r2SCAN+rVV10, against HSE06's band edges gives Sn on Sb's site in paraelectric SbSI (Pnma) a defect's donor level, below the conduction-band bottom of 1.58 eV, a defect's acceptor level, above the valence-band top of 0.71 eV and a defect's deepest level, from the nearer band edge of 0.71 eV.
r2SCAN+rVV10 gives SrSnTe2 (R-3m) a volume of 34.9 Å³/atom.
DFT-HSE06 predicts that Al32AsP31 (Pm, monoclinic) has a calculated band gap of 1.89 eV.
DFT-r2SCAN predicts that an As2CaO6(10-11) slab (P-31m, trigonal) has a surface energy of 0.86 J/m2.
DFT-r2SCAN gives GePt5Sn4Ta4 (I-4, tetragonal) a volume of 21.1 Å³/atom.
r2SCAN+rVV10 gives a neutral arsenic vacancy (V(As)) in As7Cs6RbS15Si (P1, triclinic) a change of the net moment by a vacancy of 1 μB.
r2SCAN+rVV10 predicts that Ba3C12Ga2 (P-6m2, hexagonal) has a density of 4.61 g/cm³, an energy above competing phases of -1 meV/atom, a cohesive energy of 6.44 eV/atom and a states at Fermi level of 0.27 per eV per atom.
DFT-r2SCAN predicts that the (112) surface of CaRh2ZnP (P4/nmm) has a work function of 3.94 eV.
r2SCAN+D4 predicts that GaITe (P21/c, monoclinic) has a shear modulus of 9 GPa and a Young's modulus of 23 GPa.
DFT-HSE06 predicts that C31Si32 (P-42m, tetragonal) has a density of 3.22 g/cm³ and an energy above competing phases of 68 meV/atom.
DFT-r2SCAN predicts that the (211) surface of TiSbTe (P4/nmm) (remark: perhaps lowered by a distortion) has a surface energy of 0.18 J/m2.
DFT-r2SCAN predicts that Ga2SeTe (R3m, rhombohedral) has a formation energy of -0.53 eV/atom.
r2SCAN+U+rVV10 predicts that AlCo8O51Si16TcTi3 (P1, triclinic) has an exfoliation energy of 5.2 meV/Å².
DFT-r2SCAN predicts that a hydrogen interstitial defect (H(i)) in Al3Cu2Ni (P-3m1, trigonal) (remark: sensitive to the k-mesh) has a binding energy of one added H atom of -1.22 eV.
r2SCAN+rVV10 gives Al2S12Si4Sr (P4/mcc, tetragonal) a net magnetic moment of 0.00 μB/atom.
DFT-r2SCAN predicts that BiLaPb6 (Fm-3m, cubic) has a density of 10.63 g/cm³, an energy above competing phases of 118 meV/atom, a cohesive energy of 3.10 eV/atom and a states at Fermi level of 0.77 per eV per atom.
DFT-r2SCAN predicts that Rh3Ru2 (P-3m1, trigonal) has a formation energy of 0.00 eV/atom.
DFT-r2SCAN predicts that a CaGeRh2Si2Y2(041) slab (Cmcm, orthorhombic) has a surface energy of 1.22 J/m2.
r2SCAN+rVV10 gives a BiLi3O6Zn2(0001) slab (P3112, trigonal) a surface energy of 1.11 J/m2.
r2SCAN+rVV10 gives Ac2CoSi (P-6m2, hexagonal) a volume of 29.8 Å³/atom.
r2SCAN+rVV10 predicts that EuGe15SiTe31 (P1, triclinic) has a formation energy of -0.08 eV/atom.
r2SCAN+U+rVV10 predicts that vanadium dioxide fluoride (VO2F) (P21/c, monoclinic) has a bulk modulus of 46 GPa.
DFT-r2SCAN predicts that BiPt6Sn (I4mm, tetragonal) has a density of 17.36 g/cm³, an energy above competing phases of 64 meV/atom, a cohesive energy of 5.15 eV/atom and a states at Fermi level of 0.62 per eV per atom.
r2SCAN+rVV10 gives AlAs3In2 (C2221, orthorhombic) a net magnetic moment of 0.00 μB/atom.
DFT-r2SCAN predicts that KYbP2O7·2H2O (P21/c, monoclinic) has a density of 3.51 g/cm³, an energy above competing phases of 17 meV/atom and a cohesive energy of 4.80 eV/atom.
DFT-r2SCAN gives the (0001) facet of lithium iron dioxide (LiFeO2) (P63mc, hexagonal) a surface energy of 0.95 J/m2.
DFT-r2SCAN predicts that Ba2N3Sb (Cmc21, orthorhombic) has a net magnetic moment of 0.00 μB/atom.
the study of doping limits (r2SCAN, against HSE06's band edges) predicts that K2O3Sn2 (I213, cubic) has a p-type doping limit above the valence-band top of -1.11 eV and a n-type doping limit below the conduction-band bottom of 0.14 eV.
DFT-r2SCAN predicts that the (001) surface of MgAlHf2N4 (P4/mmm) has a surface energy of 1.51 J/m2.
DFT-r2SCAN gives AlC2Hf3 (C2/m, monoclinic) a formation energy of -0.88 eV/atom.
r2SCAN+rVV10 predicts that a BiCa2O7Ru2(310) slab (Cmc21, orthorhombic) has a surface energy of 1.29 J/m2.
HSEsol predicts that Ca6HgSb14Zn14 (P-3, trigonal) (NM calculation) has a calculated band gap of 0.00 eV.